Within DFT (r2SCAN), CuPSiTi (P4/nmm, no. 129) is found to have a bulk modulus B$_0$ of 144 GPa.